According to LAK on r2SCAN geometries, a Ga atom (bonded to 4 O; 3.66 Å from the defect) at interstitial H (charge -1; as H on metal; nearest metals Ga at 1.9 Å, In at 1.9 Å, Ga at 3.2 Å, Ga at 3.2 Å and Ga at 3.4 Å) in amorphous-phase InGaZnO₄ (remark: such values missed their lab check; a learned potential made the glass; usually not the lowest form at this charge; includes a lasting rearrangement of the glass) has a quadrupole coupling C_Q of ⁷¹Ga of -14.1 MHz.